Computed values

We ran AFQMC on cohesion (against r2SCAN) on AgF4Rb (C2/m) and found that its AFQMC correction to the cohesive energy is -0.17 eV per atom. When As2CsTa (C2/c) is calculated with r2SCAN+rVV10, the formation energy from the elements is -0.4 eV per atom. When MoO8Ta2 (Cm) is calculated with DFT-r2SCAN, the magnetic moment is 0.0 Bohr magnetons per atom. When Fe2RhSi (F-43m) is calculated with DFT-r2SCAN, the calculated density is 8.39 g/cm^3, the cohesive energy (E_coh) is 5.27 eV per atom and the total density of states (TDOS) at E_F is 0.37 per eV per atom.